The (110) surface of tetragonal NbRhTaTi (space group P4mm, tetragonal) (9.0-Å-thick slab) was studied in DFT-HSE06, where its computed E_gap equals 0.0 eV.
Within DFT-r2SCAN, a Ta substitutional on Zr in tetragonal Ba2O6TiZr (space group P4mm, tetragonal) (sublattice concentration 1/4) (remark: doubtful) is found to have a cell spin magnetic moment of 0.333 μB and a largest atomic spin magnetic moment of 0.049 μB.
Within DFT-r2SCAN, a neutral vacancy on the As sublattice (next to 3 Pd and 6 Y) in trigonal AsPdY (space group P31m, trigonal) (27-site supercell) is found to have a mean radial shift ⟨Δr⟩ of the defect's first neighbours (negative if inward) of 0.004 Å and a greatest distance moved by any host atom of 0.108 Å.
Within DFT-r2SCAN, an O substitutional on Se in stannite CdCu2Se4Sn (sublattice concentration 1/16) is found to have a computed E_gap (HOMO-LUMO) of 0.000 eV.
A (100) film of AgAl (about 9 Å thick ({110} on the underlying cubic axes)) was studied in vdW-DF2, where its computed E_gap equals 0.0 eV.
The (001) surface of orthorhombic CsIO4 (space group Pnma, orthorhombic) (21.6-Å-thick slab) was studied in HSE03+SOC, where its electron affinity χ equals 3.9 eV.
monoclinic GaIn5N6 (space group P2, monoclinic) was studied in DFT-HSE06, where its computed widest band gap in the vicinity of the Fermi level equals 0.794 eV and its computed E_gap (HOMO-LUMO) equals 0.794 eV.
The (110) surface of tetragonal Ba2Zn (space group I4/mmm, tetragonal) (8.6-Å-thick slab) was studied in DFT-HSE06, where its computed E_gap equals 0.0 eV.